crystal & system & theory & remark & result \\
\hline
hydroxylated monoclinic HfO2(-111), with 2.3 terminal OH and 2.3 bridging OH per nm², then modified (OH replaced by F: 3.1 per nm²) & recoil ejection of Hf from the surface, kick along the outward normal to the Hf atom, which has 6 Hf-O and 1 Hf-F bonds to the surface and lies 2.01 Å below the highest atom, 1.31 nm² cell at 0 K & r2SCAN molecular dynamics & not checked against measurements; may be off, as the trajectory didn't conserve energy well; it passes close to another atom & threshold recoil energy (at which the Hf leaves as HfFO(OH)) 23.6 eV \\
Si(111), with one H on each top Si atom, then modified (H replaced by I: 5.2 per nm²) & recoil ejection of SiI from the surface, kick along the outward normal to the group SiI as a whole, which has 3 Si-Si bonds to the surface and whose Si lies 2.45 Å below the highest atom, 1.15 nm² cell at 0 K & r2SCAN molecular dynamics & this method missed its lab check on differences between elements' cohesive energies; a weaker kick already tears the group apart; the threshold for a recoil of one of its atoms alone could be quite different & threshold recoil energy (at which the Si leaves as Si) 28.4 eV \\